We ran r²SCAN on PtRuHfMg (F-43m, cubic) and found that its density of states within about 0.2 eV of the Fermi energy is 0.113 states/eV per atom and its direction-averaged resistivity scaling figure of merit (ρ0λ) is 66.12 10⁻¹⁶ Ω m².
We ran MACE-MPA-0 (machine-learned potential) on Zn2Ir2La (I4/mmm, tetragonal) and found that its volume per atom is 19 Å³ per atom.
We ran r2SCAN+D4 on Al2Se5 (I4/m, tetragonal) (+2% uniaxial deformation along [100]) and found that its theoretical bandgap energy is 1.8 eV.
We ran LDA on TaZrC (R3m, rhombohedral) and found that its formation energy per atom is -0.6 eV per atom.